Simulation summary

Crystal	Space group	Case	Functional	Mean density of states in a window of roughly ±0.2 eV centred on E_F [states/eV per atom]	Spin polarisation near the Fermi level [%]	Maximum spin magnetic moment on a single atom [Bohr magnetons]
Zr3VN	Cmcm	on the lattice of Zr3AlN	DFT (PBEsol)	0.847	3.70	1.709